DFT results

Calculations on triclinic CF₅NS₂ (space group P1̄) with PET-MAD-S 1.6+D3(BJ) (machine-learned potential) yield an energy of formation of -1.10 eV per atom.
Calculations on orthorhombic Sn₄PdLa (space group Cmcm) with r²SCAN yield a density of 7.723 g/cm³, a mean distance to the nearest neighbour of 2.887 Å, a lattice constant a of 4.424 Å, a lattice constant b of 21.32 Å, a lattice constant c of 6.568 Å and a mean distance from the La site to its 17 nearest neighbours of 3.753 Å.
With LAK, we obtain for tetragonal Ni₂CoTi (space group P4/mmm) (remark: doubtful) a calculated band gap of 0.00 eV.
Calculations on tetragonal SnHgSTe (space group I4̄m2) with r²SCAN yield a density of 7.512 g/cm³, a mean distance to the nearest neighbour of 2.817 Å, a lattice constant a of 5.992 Å, a lattice constant c of 11.80 Å and a mean distance from the Hg site to its 6 nearest neighbours of 2.983 Å.
With r²SCAN, we obtain for Sc2Ru3Co (space group R-3m) (+1% uniaxial strain along [0001]) a net moment of 0.15 μB per atom.
With GGA-PBEsol, we obtain for tetragonal Cu₄La₄O₄SSe₃ (space group P4mm) a hole mass (harmonic mean over directions) of 0.586 m_e.
With OFR2, we obtain for tetragonal Co₃Rh₂ (space group I4/mmm) (under an applied pressure of 6 GPa) a volume of 11.5 Å³ per atom.
Calculations on Hg2CdSeTe2 (space group P3m1) with Stillinger-Weber (force field) yield a volume of 31.7 Å³ per atom.